PBE0-D3(BJ) gives the gas-phase reaction Ge(hfac)2 → Ge(hfac) + hfac (hfac: hexafluoroacetylacetonato) a min. d(Ge-O) to the dissociating ligand, reactant structure of 1.962 Å, a d_max(Ge-O) to the leaving ligand in the reactant of 2.203 Å, a total Mayer-Wiberg bond order to the leaving ligand of 0.88, a total Bader charge of the departing ligand in the reactant complex of -0.72 e and an unrelaxed electronic dissociation energy of 421 kJ mol⁻¹.